Calculated properties

With PBEsol, we obtain for the band of the Si-O stretch of O bonded to Hf and Si (mixed with the Hf-O stretch of O bonded to Hf and Si; motion of the slab's own bonds; one mode per cell) at the reacting site before the step O-H* + O-HfBr3* → (O)2HfBr2* + HBr (earlier: HfBr4 binds at O-H and loses Br as HBr) on a-SiO<sub>2</sub> terminated by OH at an areal density of 4.1 nm⁻² (cell area 1.5 nm²) (remark: not checked against measurements; one small patch, and a learned potential made the glass) an infrared intensity (per cell, field normal to the surface) of 310 km/mol.